crystal	space group	system	method	remark	isotropic ¹⁷O HFCC [MHz]	¹⁷O anisotropic hfi parameter (A∥ − a)/2 [MHz]	quadrupolar coupling constant χ of oxygen-17 [MHz]	EFG asymmetry parameter η	N↑ − N↓ in the atom's Voronoi cell [electrons]	local s-channel spin population (PAW-sphere projection) [electrons]
quartz (silicon(IV) oxide)	P3_221, #154	Al–H complex (Al_Si–H_i), charge -1, spin 1/2, about C1 symmetry, nucleus: O with 2 Si at 1.61 to 1.62 Å, 2.45 Å from the atom with the most spin	HSE	this charge is never the stable one	-12.4	-3.53	-5.41	0.25	0.019	0.002